First-principles data

Compound & Case & Method & Spin density integrated over the atom's Voronoi cell [electrons] \\
\hline
monoclinic HfO₂ & pair made of scandium incorporated on the hafnium sublattice and tantalum incorporated on the hafnium sublattice, charge -1, spin 1/2, about C1 symmetry, nucleus: Hf with 7 O at 2.01 to 2.27 Å, 4.01 Å from the atom with the most spin & DD-PBE0 on HSE06 geometries & 0.003 \\
4H-SiC & pair made of scandium incorporated on the silicon sublattice and a silicon antisite on the carbon site, 4H polytype, charge 0, spin 1/2, on the quasi-cubic site of C and the quasi-cubic site of Si, about C3v symmetry, nucleus: Si with 4 C at 1.90 Å, 3.22 Å from the atom with the most spin & DD-PBE0 on HSE06 geometries & 0.004 \\